Calculated properties

According to r²SCAN, a Cd_Zr center in m-ZrO2 (overall spin moment 1 μB when the defect charge is +1, 0 μB when it is 0) (remark: the same atoms are lower as another defect) has a configuration-coordinate difference ΔQ between the q = +1 and q = 0 equilibrium geometries of 2.05 amu^½ Å and a ΔR_max between charge states +1 and 0 of 0.23 Å.
According to r²SCAN, an In atom (bonded to 6 O at 2.14 to 2.28 Å) in amorphous phase of In-Ga-Zn-O with 3:2:1 cation stoichiometry (melt-quench model no. 6, without defects) (remark: such values missed their lab check, which had only other elements; a learned potential made the glass) has a QCC C_Q for In-115 of 160 MHz and a quadrupolar asymmetry parameter ηQ of 0.69.